First-principles data

Task: estimate the HSE06+D3(BJ) result for rhombohedral NbSe2 in R-3m.
Answer: lowest zone-centre optic mode frequency (negative when imaginary) 157.0 cm-1